Simulation summary

Q: What does GGA-PBE give for SnGeCO (R3m) (remark: doubtful: the gap is so narrow that the bands may be inverted)?
A: The mean electron mass is 0.23 electron masses.

Task: estimate the SevenNet-0 (machine-learned potential) result for ordered Mg0.375Zn0.625O (P3m1) (under uniaxial strain of +2% in the [1-100] direction).
Answer: volume 12 Å³ per atom